{"compound": "aqueous C2H3N", "system": "singlet; ligand, in any protonation state: acetonitrile", "method": "ωB97M-V/SMD//B3LYP-D4 with no outer waters", "most negative donor atom charge (IAO) [e]": -0.41}
{"compound": "aqueous C3H8NO2⁺", "system": "singlet, protonated at amine N and carboxyl O; ligand, in any protonation state: L-alaninate", "method": "ωB97M-V/SMD//B3LYP-D4 with no outer waters", "most negative donor atom charge (IAO) [e]": -0.58, "charge of the most positive hydrogen atom in the intrinsic atomic orbital basis [e]": 0.439}
{"compound": "aqueous C6H10NO6⁺ ion", "system": "singlet, protonated at amine N and carboxyl O ×3; ligand, in any protonation state: nitrilotriacetate", "method": "ωB97M-V/SMD//B3LYP-D4 with no outer waters", "most negative donor atom charge (IAO) [e]": -0.57, "charge of the most positive hydrogen atom in the intrinsic atomic orbital basis [e]": 0.442}
{"compound": "C4H4O4²⁻ in water", "system": "singlet; ligand, in any protonation state: succinate", "method": "ωB97M-V/SMD//B3LYP-D4 with no outer waters", "most negative donor atom charge (IAO) [e]": -0.80}
{"compound": "aqueous CHN4⁻", "system": "singlet; ligand, in any protonation state: tetrazolate", "method": "ωB97M-V/SMD//B3LYP-D4 with no outer waters", "most negative donor atom charge (IAO) [e]": -0.40}
{"compound": "C4H5NO4²⁻ in water", "system": "singlet; ligand, in any protonation state: iminodiacetate", "method": "ωB97M-V/SMD//B3LYP-D4 with no outer waters", "most negative donor atom charge (IAO) [e]": -0.79, "charge of the most positive hydrogen atom in the intrinsic atomic orbital basis [e]": 0.285}
{"compound": "aqueous C5HF6O2⁻", "system": "singlet; ligand, in any protonation state: hexafluoroacetylacetonate", "method": "ωB97M-V/SMD//B3LYP-D4 with no outer waters", "most negative donor atom charge (IAO) [e]": -0.64}
{"compound": "C6H12NO4⁻ in water", "system": "singlet, protonated at alcohol O ×2; ligand, in any protonation state: bicinate", "method": "ωB97M-V/SMD//B3LYP-D4 with no outer waters", "most negative donor atom charge (IAO) [e]": -0.76, "charge of the most positive hydrogen atom in the intrinsic atomic orbital basis [e]": 0.372}